Simulation summary

With evGW@r2SCAN, we obtain for BiLiS2 (R-3m, rhombohedral) a calculated minimum direct band gap of 2.235 eV. With HISS, we obtain for Al3PAsSb (P3m1, trigonal) a calculated minimum direct band gap of 1.608 eV and a harmonic mean of the directional hole effective masses of 0.305 m_e. With SCAN, we obtain for ZrFeRhGa (F-43m) (at 12 GPa) a calculated minimum direct band gap of 0.338 eV. With HSE06+D3(BJ), we obtain for SnHf2S2Se4 (P3m1, trigonal) (under uniaxial strain of +2% in the [11-20] direction, other dimensions fixed) a calculated minimum direct band gap of 2.016 eV, an E(ε) − E(0) of 3.805 meV per atom and a σ (uniaxial, tension positive) of 2.577 GPa. Calculations on Sc2S2Te (Immm, orthorhombic) (biaxially strained by +1.5% in the (100) plane) with M11-L yield a calculated minimum direct band gap of 1.619 eV. Calculations on Na2H2ClF3 (Pm) (+1.5% biaxial strain in the (001) plane) with HSE yield a calculated minimum direct band gap of 6.245 eV, an E(ε) − E(0) of 0.771 meV per atom and a mean biaxial stress (tension positive) of 0.530 GPa. Calculations on Li2O (lithium oxide) (P4_2/mnm, tetragonal) (biaxially strained by -1.2% in the (110) plane) with TASK yield a calculated minimum direct band gap of 5.614 eV. Calculations on MgSrGe (Pnma, orthorhombic) with HSE12 yield a calculated minimum direct band gap of 0.571 eV.